bcc Li(110) on tetragonal PdHg(101) by r2SCAN+rVV10 -> work of separation 1.91 J/m², shortest distance across 2.47 Å, contact potential -1.41 eV
Rh(001) deposited on lithium niobate-type LiNbO$_3$(11−20) by r2SCAN+rVV10 (remark: this method failed a lab check: a work of adhesion's change between two substrates) -> work of separation 1.55 J/m², work of adhesion (at most twice the metal's surface energy) 1.55 J/m², contact angle 120 degrees
rhombohedral RbTbS$_2$(10-14) on cubic SrO(100) by r2SCAN+rVV10 -> work of separation 0.567 J/m², shortest distance across 2.23 Å, interface dipole 1.36 eV
monolayer CF stacked on monolayer CdPSe$_3$ by r2SCAN+rVV10 -> binding energy 12.3 meV/Å², spacing 3.14 Å, interface dipole -0.0523 eV
bcc Li(100) on monoclinic Nb$_6$C$_5$(11-1) by r2SCAN+rVV10 -> work of separation 2.48 J/m², shortest distance across 2.03 Å, contact potential -1.35 eV
tetragonal CdZnTe$_2$(001) [zincblende (100)] on tetragonal CaHI(001) by r2SCAN+rVV10 -> work of separation 0.174 J/m², shortest distance across 3.59 Å, interface dipole 0.160 eV
trigonal HfSe$_2$(0001) deposited on orthorhombic BaZnOS(110), lattice match 3 by r2SCAN+rVV10 with HSE06 band edges -> valence offset (film less substrate) -0.450 eV, conduction offset (film less substrate) -2.83 eV
BN on In2Se3-tet by r2SCAN+rVV10 -> binding energy 13.8 meV/Å², spacing 3.55 Å, interface dipole -0.109 eV
rhombohedral KLuS$_2$(0001) deposited on trigonal CaMg$_2$N$_2$(0001) by r2SCAN+rVV10 with HSE06 band edges -> valence offset (film less substrate) 0.512 eV, conduction offset (film less substrate) 0.488 eV
Sc on Si(110) by r2SCAN -> interface energy -2.18 J/m²
IrNZr$_3$ [Cmcm, no. 63] by r2SCAN -> density 9.41 g/cm³, energy above competing phases -16 meV/atom, cohesive energy 7.07 eV/atom, states at Fermi level 0.50 per eV per atom
SeZr$_2$ [P6$_3$/mmc, no. 194] by r2SCAN (remark: the crystal is unstable) -> energy given off on taking up solid Mg 0.10 eV per Mg atom
Fm-3m K2PtCl6(111) on P63mc BeO(10-10) by r2SCAN+rVV10 -> work of separation 0.325 J/m², shortest distance across 2.51 Å, interface dipole -0.265 eV
Ta(110) on Al2O3(11−20) (corundum structure) by r2SCAN+rVV10 with HSE06 band edges -> electron barrier 2.93 eV
orthorhombic TiSi(001) on fcc Al(111) by r2SCAN+rVV10 -> work of separation 2.34 J/m², shortest distance across 2.49 Å, contact potential -0.146 eV
cubic InP(100) deposited on tetragonal BaO$_2$(001) by r2SCAN+rVV10 with HSE06 band edges -> valence offset (film less substrate) 1.87 eV, conduction offset (film less substrate) -0.600 eV
orthorhombic Ca$_3$VN$_3$(100) contacted by fcc Pb(110) by r2SCAN+rVV10 with HSE06 band edges (remark: this method failed a lab check: a barrier's change between two metals on one substrate) -> electron barrier 1.15 eV, hole barrier 0.762 eV
cubic RuSi(110) contacted by fcc Cu(111) by r2SCAN+rVV10 with HSE06 band edges (remark: this method failed a lab check: a barrier's change between two metals on one substrate) -> electron barrier 0.451 eV, hole barrier 0.246 eV
413 MAX phase AlTi$_4$N$_3$(0001) on hexagonal Ru(0001) by r2SCAN+rVV10 -> work of separation 5.75 J/m², shortest distance across 2.41 Å, contact potential -0.262 eV
Fm-3m NaF(100) on I4/mmm Ca4Bi2O(001) by r2SCAN+rVV10 with HSE06 band edges -> valence offset (film less substrate) -6.32 eV, conduction offset (film less substrate) 1.60 eV
cubic LaMg$_2$(110) on SiO$_2$(100) [P4$_1$2$_1$2] by r2SCAN+rVV10 -> shortest distance across 2.01 Å
NbMn2Ni9 [P4/mmm] by r2SCAN -> calculated band gap 0.00 eV
Zr2TaTe6 [C2/m] by r2SCAN -> shear modulus 16 GPa, Young's modulus 38 GPa
cubic NbC(100) on hexagonal Tb(0001) by r2SCAN+rVV10 -> work of separation 2.91 J/m², shortest distance across 2.44 Å, contact potential 0.346 eV